When an O atom (bonded to 3 In; to 4 In without the defect; 3.08 Å from the defect) at an O vacancy holding one H (charge -1; as H on metal; the missing O was bonded to 2 In, 1 Ga and 1 Zn; nearest metals In at 1.7 Å, Ga at 1.8 Å, Zn at 2.3 Å, In at 2.5 Å and Zn at 3.8 Å) in non-crystalline In–Ga–Zn oxide with [In]:[Ga]:[Zn] = 4:1:1 is calculated with r2SCAN (remark: such values missed their lab check; a learned potential made the glass; metals trap two of the electrons, and in HSE06 such forms are almost never as stable as charge +1), the ¹⁷O quadrupolar coupling constant C_Q is 1.79 MHz and the electric field gradient asymmetry parameter is 0.29.